Crystal	Symmetry	Case	Functional	Remark	Average in-plane normal stress (+ tensile, − compressive) [GPa]
orthorhombic K₂SnO₃	Pnma	+1.5% (100) biaxial strain	GGA-PBEsol	-	1.375
tetragonal Sc₂TaVO₈	I4̄	-1.5% (001) biaxial strain	r²SCAN	-	-6.613
rhombohedral PbSnS₃	R3m	+2.4% (0001) biaxial strain	rev-vdW-DF2	-	1.417
hexagonal ScInO₃	P6₃/mmc	under biaxial strain of +3% in the (101̄0) plane, other dimensions fixed	GGA-PBEsol	-	9.146
orthorhombic Nb₃MoSe₈	Pmm2	under biaxial strain of +3% in the (010) plane, other dimensions fixed	rev-vdW-DF2	-	5.010
monoclinic Nb₄AsP₃	Cm	under biaxial strain of +3% in the (001) plane, other dimensions fixed	DFT-LDA	-	11.80
SnSi3O8	C2	-3.6% biaxial strain in the (001) plane	MACE-MPA-0 (machine-learned potential)	-	-1.246
trigonal WMoSeTe₃	P3m1	+2.4% (0001) biaxial strain	rev-vdW-DF2	-	3.611
PdAu2In3	Cmmm	-3% biaxial strain in the (100) plane, other dimensions held	r²SCAN	-	-6.257
Cd2AlIn3O8	R-3m	+3.6% biaxial strain in the (0001) plane	GGA-PBE	-	8.105
zinc-blende CdO	-	under biaxial strain of +1.5% in the (001) plane, other dimensions fixed	LAK	-	3.176
LuGaO3	P63/mmc	-1.6% biaxial strain in the (11-20) plane	GGA-PBE	-	-4.205
rhombohedral Li₂GeTeO₆	R3	under biaxial strain of -1.5% in the (112̄0) plane, other dimensions fixed	GGA-PBE	-	-5.816
cubic InBi	F4̄3m	+3% (110) biaxial strain	GGA-PBEsol	-	1.721
rhombohedral HfSiC₂	R3m	+1.5% (0001) biaxial strain	GGA-PBEsol	-	4.890
Co2PtPd	P4mm	-3.6% biaxial strain in the (110) plane	EAM (force field)	-	-8.520
cubic SiC₇	P4̄3m	under biaxial strain of +2.4% in the (001) plane, other dimensions fixed	GGA-PBE	-	18.57
α-Si3N4	P31c	-1.6% biaxial strain in the (10-10) plane	GGA-PBE	-	-7.568
tetragonal CuS	P4₂/mmc	+3% (001) biaxial strain	GGA-PBEsol	doubtful	2.998
rhombohedral AlGaO₃	R3̄	+3% (0001) biaxial strain	GGA-PBEsol	-	13.88
W2MoO9	Cmmm	+2% biaxial strain in the (010) plane	GGA-PBE	-	8.451
monoclinic SnGeSb₂Te₅	Cm	+2% (010) biaxial strain	GGA-PBEsol	-	1.430
monoclinic YSc₂N₃	C2/m	+2% (100) biaxial strain	r²SCAN	-	8.406
tetragonal BaSrCa₂Ti₄O₁₂	I4/mmm	+3% (001) biaxial strain	GGA-PBE	-	9.013
trigonal Ge₂Ga₂Te₅	P3̄m1	-2.4% (0001) biaxial strain	DFT-LDA	-	-2.381
rhombohedral In₃AlO₆	R3	-2% (101̄0) biaxial strain	DFT-LDA	-	-6.077
trigonal Au₂In₆Sn	P3̄m1	+1.2% (0001) biaxial strain	GGA-PBEsol	-	1.149
monoclinic AlB₃N₄	C2/m	-1% (001) biaxial strain	rVV10	-	-5.895
orthorhombic Au₂Cu₂In₃Sn	Pmm2	-2% (010) biaxial strain	GGA-PBE	-	-0.537
monoclinic Ge₂SiN₄	Cc	under biaxial strain of -1.5% in the (001) plane, other dimensions fixed	GGA-PBEsol	-	-8.293
monoclinic Fe₂Ga₃Al₃	P2/m	under biaxial strain of +1.5% in the (001) plane, other dimensions fixed	GGA-PBE	-	3.461
tetragonal KSrZrNbO₆	P4/nmm	+2.25% (001) biaxial strain	GGA-PBEsol	-	8.210